We ran r2SCAN on Cl substituting for Si at the Σ9 (221)[1-10] symmetric tilt grain boundary in fluorite CoSi2 (Si-site substitution at the loosest site, GB area per solute 1.27 nm²) (remark: not checked against measurements) and found that its solute segregation energy, referenced to a substitutional site in bulk CoSi2 (negative values favour segregation) is -0.58 eV. When B substituting for Si at the coincidence interface of Si-terminated CoSi2(111) with Ta-terminated WC-type TaN(0001) (substituting for Si 0.8 Å from the interface plane, one solute atom per 0.86 nm², matched at 7:12 surface cells, rotated by 10.9°, TaN strained by -2.2% and -2.2%) is calculated with r2SCAN (remark: not checked against measurements; an idealized interface, with no sites tried inside the TaN), the solute segregation energy, referenced to a substitutional site in bulk CoSi2 (negative values favour segregation) is -1.01 eV.